DFT results

| Crystal | Symmetry | Method | Remark | ω_max(Γ) [1/cm] |
|---|---|---|---|---|
| CsRbP2F8 | No. 5 | r²SCAN | without LO-TO splitting | 786 |